DFT results

r2SCAN+rVV10 gives Au6Rb4S5 [P-62c] an average Bader volume per Rb atom of 27.2 Å³, an average Bader volume per Au atom of 29.1 Å³ and an average Bader volume per S atom of 26.8 Å³.
r2SCAN meta-GGA predicts that ordered Ag3Ga0.5Al0.5 [R-3] has an average Bader volume per Ag atom of 18.7 Å³, an average Bader volume per Ga atom of 16.1 Å³ and an average Bader volume per Al atom of 12.2 Å³.
r2SCAN meta-GGA predicts that BiGaPd5 [P4/mmm] has an average Bader volume per Pd atom of 17.1 Å³, an average Bader volume per Ga atom of 12.0 Å³ and an average Bader volume per Bi atom of 22.4 Å³.
r2SCAN meta-GGA predicts that Cs3O8P2Y [P21] has an average Bader volume per Cs atom of 35.1 Å³, an average Bader volume per Y atom of 12.8 Å³, an average Bader volume per P atom of 2.8 Å³ and an average Bader volume per O atom of 17.4 Å³.
r2SCAN meta-GGA gives InRuF6 [R-3] an average Bader volume per In atom of 11.2 Å³, an average Bader volume per Ru atom of 12.1 Å³ and an average Bader volume per F atom of 14.0 Å³.
r2SCAN meta-GGA gives PdRh4Ru [P4/mmm] an average Bader volume per Ru atom of 13.4 Å³, an average Bader volume per Rh atom of 13.9 Å³ and an average Bader volume per Pd atom of 14.2 Å³.
r2SCAN meta-GGA gives MgO8Si2Sr3 [C2/c] an average Bader volume per Sr atom of 16.2 Å³, an average Bader volume per Mg atom of 4.6 Å³, an average Bader volume per Si atom of 2.8 Å³ and an average Bader volume per O atom of 15.0 Å³.
r2SCAN meta-GGA gives Bi2SbTi8 [C2/m] an average Bader volume per Ti atom of 14.9 Å³, an average Bader volume per Bi atom of 29.7 Å³ and an average Bader volume per Sb atom of 28.1 Å³.
r2SCAN+rVV10 gives Rb2CaPbBi2 [Ibam] an average Bader volume per Rb atom of 34.5 Å³, an average Bader volume per Ca atom of 17.3 Å³, an average Bader volume per Pb atom of 35.8 Å³ and an average Bader volume per Bi atom of 63.9 Å³.
r2SCAN+rVV10 gives Ba4BiOSb [I4mm] an average Bader volume per Ba atom of 29.9 Å³, an average Bader volume per Bi atom of 62.4 Å³, an average Bader volume per Sb atom of 57.4 Å³ and an average Bader volume per O atom of 17.3 Å³.
r2SCAN meta-GGA predicts that CuIn2S4 [Fd-3m] has an average Bader volume per Cu atom of 14.1 Å³, an average Bader volume per In atom of 14.8 Å³ and an average Bader volume per S atom of 25.5 Å³.
r2SCAN+U predicts that KNpO6Ta [Imma] has an average Bader volume per K atom of 24.5 Å³, an average Bader volume per Np atom of 14.0 Å³, an average Bader volume per Ta atom of 9.0 Å³ and an average Bader volume per O atom of 16.6 Å³.
r2SCAN meta-GGA gives As12Ni16Tm5Zr3 [P-62m] an average Bader volume per Tm atom of 14.8 Å³, an average Bader volume per Zr atom of 13.0 Å³, an average Bader volume per Ni atom of 12.7 Å³ and an average Bader volume per As atom of 18.3 Å³.
r2SCAN meta-GGA gives CaInSrZn [F-43m] an average Bader volume per Sr atom of 20.9 Å³, an average Bader volume per Ca atom of 16.4 Å³, an average Bader volume per Zn atom of 34.1 Å³ and an average Bader volume per In atom of 44.9 Å³.
r2SCAN meta-GGA predicts that PaSc3Tc3 [R3m] has an average Bader volume per Pa atom of 23.2 Å³, an average Bader volume per Sc atom of 11.7 Å³ and an average Bader volume per Tc atom of 25.4 Å³.
r2SCAN meta-GGA gives TaNiB [Cmcm] an average Bader volume per Ta atom of 12.0 Å³, an average Bader volume per Ni atom of 12.3 Å³ and an average Bader volume per B atom of 8.7 Å³.
r2SCAN meta-GGA predicts that AgAu5 [P-62m] has an average Bader volume per Ag atom of 15.2 Å³ and an average Bader volume per Au atom of 18.0 Å³.
r2SCAN meta-GGA gives BiAsO4 [I41/amd] an average Bader volume per Bi atom of 16.2 Å³, an average Bader volume per As atom of 7.9 Å³ and an average Bader volume per O atom of 15.3 Å³.
r2SCAN+rVV10 gives AmCuSe3Tl [Cmcm] an average Bader volume per Tl atom of 28.9 Å³, an average Bader volume per Cu atom of 14.0 Å³, an average Bader volume per Am atom of 19.8 Å³ and an average Bader volume per Se atom of 30.3 Å³.
r2SCAN meta-GGA predicts that Cu3Pd2Pt3 [C2/m] has an average Bader volume per Pd atom of 14.5 Å³, an average Bader volume per Pt atom of 16.7 Å³ and an average Bader volume per Cu atom of 10.9 Å³.
r2SCAN meta-GGA predicts that P2Sr [P21/c] has an average Bader volume per Sr atom of 19.5 Å³ and an average Bader volume per P atom of 27.0 Å³.
r2SCAN+U predicts that Ca3Ge3O12V2 [P-1] has an average Bader volume per Ca atom of 11.2 Å³, an average Bader volume per Ge atom of 7.9 Å³, an average Bader volume per V atom of 7.9 Å³ and an average Bader volume per O atom of 13.5 Å³.
r2SCAN meta-GGA gives NaLi2Ba3H9 [P-3m1] an average Bader volume per Na atom of 8.1 Å³, an average Bader volume per Li atom of 3.4 Å³, an average Bader volume per Ba atom of 26.4 Å³ and an average Bader volume per H atom of 12.1 Å³.
r2SCAN+U gives Cl3F3Mn2Na2 [R32] an average Bader volume per Na atom of 10.0 Å³, an average Bader volume per Mn atom of 10.5 Å³, an average Bader volume per Cl atom of 30.0 Å³ and an average Bader volume per F atom of 16.7 Å³.